Simulation summary

compound & symmetry & system & theory & remark & result \\
\hline
wurtzite AlN & P63mc & interstitial N, charge +2, spin 1/2, about C1 symmetry, nucleus: Al with 4 N at 1.86 to 1.90 Å, 4.46 Å from the atom with the most spin & DD-PBE0 on HSE06 geometries & - & quadrupole coupling eQVzz/h of ²⁷Al -4.17 MHz; net spin on the atom (in its Voronoi cell) 0.003 electrons \\
α-aluminium oxide & - & substitutional Ga on the Al site (Ga(Al)), charge +1, spin 1/2, about C1 symmetry, nucleus: Al with 6 O at 1.85 to 1.97 Å, 3.33 Å from the atom with the most spin & HSE06 & the sign means little, as η is near 1 & quadrupole coupling eQVzz/h of ²⁷Al 2.16 MHz; field-gradient asymmetry η 0.94 \\